Crystal & Case & Method & Remark & Adsorption energy (negative if bound) [eV] \\
\hline
SiH2 on am-SiO2 with a surface OH concentration of 4.1×10¹⁴ cm⁻² & coverage 0.69 × 10¹⁴ cm⁻², molecular state & ωB97M-V//r2SCAN+rVV10 & the same calculation in r2SCAN+rVV10 missed its lab check; one small patch, and a learned potential made the glass; the surface is metastable, as it has a lower form; at best metastable, as a reacted form is lower in r2SCAN+rVV10 & -1.13 \\
BuPO3H2 adsorbed on hydroxylated monoclinic HfO2(-111), with 2.3 terminal OH and 2.3 bridging OH per nm² & coverage 0.76 × 10¹⁴ cm⁻², molecular state & rev-vdW-DF2//r2SCAN+rVV10 & not checked against measurements; at best metastable, as a reacted form is lower in r2SCAN+rVV10 & -2.35 \\
OH adsorbed on Cl-terminated Si(100)-(2×1) with one Cl per dimer atom & coverage 0.85 × 10¹⁴ cm⁻², molecular state & r2SCAN+rVV10 & not checked against measurements; at best metastable, as a reacted form is lower in r2SCAN+rVV10; a bond of the surface opens & -2.75 \\
fluorinated α-Al2O3(0001) (15.3 bridging F/nm²) with adsorbed WF6 & coverage 0.73 × 10¹⁴ cm⁻², molecular state & RPA+rSE@PBEsol//r2SCAN+rVV10 & not checked against measurements & -0.24 \\